First-principles data

crystal; symmetry; theory; result
rubidium cobalt titanium sulfide (RbCoTiS₃); P2₁/m; r²SCAN; "absolute value of eQV_zz/h at the cobalt nucleus 22.8 MHz; highest NQR transition frequency for Co 4.62 MHz; principal EFG component Vzz at the Ti site -1.97 ×10²¹ V/m²; Ti quadrupolar asymmetry parameter ηQ 0.21; absolute value of eQV_zz/h at the titanium nucleus 11.7 MHz; highest NQR transition frequency for Ti 2.51 MHz"
MgNi₂Ga intermetallic; P4/mmm; r²SCAN; "ε″ (interband, 0.5 eV) 20; ε″ (interband, 0.75 eV) 7.6; ε″ (interband, 1 eV) 8.8; ε″ (interband, 1.25 eV) 10; ε″ (interband, 1.5 eV) 11; ε″ (interband, 2 eV) 10"